DFT results

crystal & space group & case & functional & resistivity ρ at 300 K [μΩ-cm] \\
\hline
orthorhombic WRuIr$_{2}$ & Amm2 & - & r²SCAN & 12.4 \\
orthorhombic TaTiSi$_{4}$ & Amm2 & in the unit cell of ZrTiSi$_{4}$ & r²SCAN & 45.8 \\